Calculated properties

- ordered Ta0.5Nb0.5 (P2_1/m, No. 11): r2SCAN V/N 18.0 Å³ per atom
- AlRh2Ca2 (Immm, No. 71): r2SCAN free-carrier plasma energy without interband screening 4.86 eV, smallest principal Drude plasma energy ħω_p 3.52 eV, first (lowest) plasmon energy 8.25 eV, solar absorptance αs (opaque) 46 %, visible transmittance T_vis at a film thickness of 10 nm 35 %, width of the energy range where the principal components of Re ε differ in sign 0.31 eV
- Sn4Mn6ZrGe2 (P6/mmm, No. 191), 119Sn Mössbauer spectroscopy: r2SCAN ⟨δ⟩ relative to CaSnO3 or SnO2 1.91 mm/s
- Sn2Ti2ZnO7 (C2/c, No. 15): r2SCAN+rVV10 stiffness matrix element C44 20.6 GPa, stiffness matrix element C55 18.3 GPa, stiffness matrix element C66 9.6 GPa, stiffness matrix element C15 -10.0 GPa, stiffness matrix element C25 3.8 GPa, stiffness matrix element C35 -6.8 GPa